Within r²SCAN+rVV10, the (100) surface plane of GeIrSe (space group P2_1/c) is found to have a surface formation energy of 1.30 J/m^2.
The (0001) surface plane of TlScS2 (space group R-3m) was studied in r²SCAN+rVV10, where its surface formation energy equals 0.33 J/m^2.
Within DFT (PBEsol), the (310) surface of La3Cu3P4 (space group I-43d) is found to have a surface formation energy of 0.98 J/m^2.
The (0001) surface plane of LiTi6C5O2 (space group R3m) was studied in DFT (r2SCAN), where its surface formation energy equals 0.82 J/m^2.